First-principles data

Q: What does PBEsol give for a Hf dopant on a Ti site in Cu2RhTi (space group I4/mmm) (1 in 9)?
A: The substitution energy E_sub is -0.2 eV.

Task: estimate the MGGAC result for Pd2Ge (space group I4/mmm).
Answer: density of states within about 0.2 eV of the Fermi energy 0.321 states/eV per atom and Fermi velocity averaged over the Fermi surface 8.715 10⁵ m/s

Task: estimate the r2SCAN result for Ba2O(100) (space group P4/nmm) (5.1 Å film).
Answer: ⟨d_NN⟩ 2.406 angstrom, film thickness measured between the outermost atomic centers 2.851 angstrom and smallest interatomic separation 2.395 angstrom

Task: estimate the MACE-MPA-0 (machine-learned potential) result for Ni8Pt4CoMn (space group P-1).
Answer: average volume per atom 13 Å3/atom

Q: What does SevenNet-l3i5 (machine-learned potential) give for a Pd dopant on a Zn site in kesterite-type copper zinc germanium sulfide (1 in 5)?
A: The substitution energy E_sub is 1.5 eV.

Q: What does PBEsol give for MnMoNbTa(110) (space group P4mm) (6.6 Å film)?
A: The specific surface energy is 3.0 J m-2.

Task: estimate the BEEF-vdW result for a neutral La vacancy (site 2 of 2) in La3Pt4Ge2 (space group C2/m) (27-atom cell).
Answer: density of states within about 0.4 eV of the Fermi energy 0.691 states/eV per atom

Q: What does r2SCAN give for Au3Pt(11-20) (space group P-6m2) (8.4 Å film) (remark: doubtful)?
A: The density of states within about 0.2 eV of the Fermi energy is 0.386 states/eV per atom.

Task: estimate the r2SCAN result for Ta4C2Se3S (space group Pm).
Answer: density of states within about 0.4 eV of the Fermi energy 0.215 states/eV per atom

Q: What does PBEsol+SOC give for a Si dopant on an In site in monoclinic indium niobate (1 in 4) (remark: doubtful: the moment doesn't fit the electron count, so bands are partly filled on this k-mesh)?
A: The net magnetic moment of the simulation cell (spin only) is 0.717 μB, the maximum local spin moment is 0.337 μB and the highest atom-resolved orbital moment m_L in absolute value is 0.007 μB.

Q: What does r2SCAN give for an In dopant on a Ga site (site 2 of 2) in Ga3Sc5N8 (space group P2/m) (1 in 6)?
A: The substitution energy E_sub is 0.7 eV.

Q: What does N12 give for a F dopant on an O site (site 2 of 2) in a sheet of MoO2Cl2 (molybdenum dichloride dioxide) (1 in 8)?
A: The calculated E_gap (HOMO-LUMO) is 0.395 eV.